{"compound": "bare (001)-oriented monoclinic HfO2 surface", "system": "ordered monolayer of the phosphonic acid C4H11O3P (R-PO(OH)2 → RPO3H* + H*, R = butyl, H* on a surface anion)", "method": "optB88-vdW on rev-vdW-DF2 geometries", "remark": "not checked against measurements; a small difference, which magnifies errors; at one density or more, includes a rearrangement of the surface; at one density or more, protons moved, so the layer isn't quite the equation's product", "ΔE per added molecule (2.53 → 3.79 molecules/nm², ΔE < 0 favorable) [eV]": -3.3}
{"compound": "adsorbate-free Cu(100) surface", "system": "ordered monolayer of the alkyne C20H38 (R-C≡CH → RCC* + ½ H2, R = octadecyl)", "method": "BEEF-vdW on rev-vdW-DF2 geometries", "remark": "not checked against measurements; a small difference, which magnifies errors", "ΔE per added molecule (3.94 → 4.51 molecules/nm², ΔE < 0 favorable) [eV]": -1.1, "ΔE per added molecule (4.51 → 5.26 molecules/nm², ΔE < 0 favorable) [eV]": -0.8}